Simulation summary

Q: What does r2SCAN molecular dynamics give for the recoil ejection of MoS from the surface of initially bare Mo(110), then modified (added S: 4.8 per nm²) (kick along the outward normal to the group MoS as a whole with ligands that it shared with its neighbours, which has 10 Mo-Mo, 1 Mo-S and 2 S-Mo bonds to the surface and whose Mo lies 1.74 Å below the highest atom, 0.84 nm² cell at 0 K, one trajectory after a recoil of 11.47 eV)?
A: The rise of the MoS (at 131.94 fs) is 3.53 Å, the rise of the MoS (at 166.96 fs) is 4.03 Å and the rise of the MoS (at 208.21 fs) is 4.52 Å.